CsCuWO<sub>4</sub> (space group F-43m), temperature: 600
functional: self-consistent phonons (a learned potential corrected by r2SCAN+U, on DFT's structure as the potential relaxed it when warm)
SCPH static frequency of the lowest-lying superlattice phonon at 600 K (ML potential corrected to the r2SCAN+U level): -44 cm^-1
static frequency ω of the lowest-lying zone-boundary phonon that doubles the unit cell, calculated by SCPH at 600 K with a potential corrected to the r2SCAN+U level: -44 cm^-1
lowest zone-center optical mode's static frequency at 600 K from SCPH with an MLIP corrected to r2SCAN+U: -41 cm^-1
anharmonicity measure σ at 600 K from SCPH with an r2SCAN+U-corrected potential: 0.45
mean atomic volume at 600 K by SCPH using a machine-learned potential corrected to r2SCAN+U: 23.07 Å3/atom
lowest temperature of dynamical stability (SCPH, r2SCAN+U-corrected MLIP): 1230 K